Compound & Symmetry & Theory & Remark & Result & lab value \\
\hline
triclinic MoTa$_8$Tm$_7$C$_{16}$ & P$\bar{1}$ & r2SCAN & 4f moments left out & net moment 0.00 μB per atom & - \\
K2GeTe4 & P21/c & r2SCAN+rVV10 & - & density 4.28 g/cm³; energy above competing phases 5 meV/atom; cohesive energy 2.93 eV/atom & K2GeTe4 (monoclinic): density = 4.19 g/cm³ (X-ray density from lattice parameters) \\
rhombohedral ScLiS$_2$ & R$\bar{3}$m & r2SCAN+rVV10 & - & electrons' distance to the next band at their edge 2.13 eV; holes' least distance to the next band, among the states near their edge 0.00 eV; hole mass in the lightest direction 0.66 mₑ; hole mass in the heaviest direction 1.17 mₑ; distance from the holes' edge to the other spin's 0.00 eV; holes' distance to the next band at their edge 0.00 eV & - \\
TlSmW2O8 & C2/c & HSE06 & 4f levels left out & calculated least direct gap 4.45 eV & - \\
tetragonal CdPt$_5$Si & P4/mmm & r2SCAN & - & volume 15.9 Å³ per atom & - \\
Y2RhSi & Amm2 & r2SCAN & - & energy of formation -0.89 eV per atom & - \\
rhombohedral MoY$_3$O$_6$ & R$\bar{3}$ & HSE06 & - & calculated least direct gap 3.26 eV & - \\
rhombohedral WMn$_3$O$_6$ & R$\bar{3}$ & r2SCAN & - & calculated band gap 1.43 eV & - \\